a mean-field microkinetic model on optB88-vdW//rev-vdW-DF2 (worse than guessing on published processes) predicts that thermal ALD of Mo on Mo(110) from MoH2(EtCp)2, then O2, then H2 (doses: 10 Pa for 2 s then 100 Pa for 10 s then 100 Pa for 10 s, with 5 s purges) (remark: this model missed its lab check; the precursor already loosens a ligand as it lands; the model has no sink for the precursor's carbon, so any that stays limits growth; saturation is unsure, as dense layers rebuild the surface; self-limited growth) has a net Mo growth per cycle (400 °C) of 1.6 atoms/nm².
ωB97X-D3(BJ) predicts that the gas-phase reaction Si(CH3)2(N(CH3)2)2 + cyclo[NHSiH2NHSiH2] → Si(CH3)2(N(CH3)2)(NHSiH2NHSiH2N(CH3)2) (second reactant: a molecular model of a silazane ring of two Si; surface modeled: silicon nitride) has a Hirshfeld charge on the less positive Si at the reaction site in the product of 0.39 e and a Hirshfeld charge on the more positive Si at the reaction site in the product of 0.44 e.
HSE06 on r2SCAN geometries predicts that a Zn atom (bonded to 4 O; 2.13 Å from the defect) at an O vacancy (charge +2; the missing O was bonded to 2 Ga and 1 Zn; nearest metals Zn at 2.1 Å, Ga at 2.3 Å, Ga at 2.8 Å, Zn at 3.1 Å and In at 3.1 Å) in amorphous phase of In-Ga-Zn-O with 2:1:2 cation stoichiometry (remark: such values missed their lab check; a learned potential made the glass) has a quadrupole coupling C_Q of ⁶⁷Zn of 49.3 MHz.
r2SCAN meta-GGA gives a free-standing 0.46 nm diameter [100] nanowire of NiAl (Pm-3m) (4 atoms per repeat, as Al2Ni2) a share of the bulk's bonds lost in the ideal cut (bonds of up to 2.97 Å) of 50 % and a share of undercoordinated atoms in the ideal cut of 100 %.
transition-state theory on HSE06-D3(BJ)//r2SCAN+rVV10 predicts that the reaction C2H2N3* + H* → triazole at a full inhibitor layer of 1,2,4-triazole (bound by triazole + OH* → C2H2N3* + H2O; 3.4 per nm²) on amorphous SiO₂ with 4.1 OH/nm² (1.45 nm² cell) (remark: r2SCAN+rVV10 missed its lab check on layers' densities and losses; a lower path may exist; one patch of a glass that a learned potential made; the adsorbed product is no minimum; the loss may only thin the layer; the products lie above the transition state; the slab has a lower form) has a log10 of the net rate per site in s⁻¹, ignoring competing reactions (150 °C) of -4.9, a log10 of the net rate per site in s⁻¹, ignoring competing reactions (250 °C) of -0.6, a log10 of the net rate per site in s⁻¹, ignoring competing reactions (350 °C) of 2.3 and a log10 of the net rate per site in s⁻¹, ignoring competing reactions (450 °C) of 4.4.
r2SCAN ΔSCF on r2SCAN+rVV10 geometries gives a surface Mg atom (bonded to 5 O, and to Cl of the adsorbate; 0.1 Å above the adsorbate-free surface's top heavy atom; one of 2 alike) beside intact adsorbed SiH2Cl2 on clean MgO(100) slab (coverage 0.71 per nm²) (remark: its lab check passed, but had no case like this; its calibration, in a metal, may not carry over; a bond of the surface opens) a core-level Mg 2p3/2 binding energy (from the vacuum level of the adsorbate-free surface, calibrated to one measured line) of 53.87 eV.
G0W0 from r2SCAN + r2SCAN relaxation energies gives Sb on Te's site in alpha-TeO2 (P41212) (remark: the host's gap may be too narrow; not converged with the cell's size; not checked against measurements) a transition level above valence band (+1/-1) of 1.27 eV.
B2GP-PLYP-D3(BJ)//ωB97X-D3(BJ) gives the electron-induced cleavage of a free Mn(CO)₂ molecule into neutral Mn(CO), the CO⁺ fragment ion and 2 outgoing electrons (remark: not checked against measurements; spin-contaminated; a ligand is only loosely held, with no true bond) a thermochemical threshold energy at 0 K of 14.54 eV.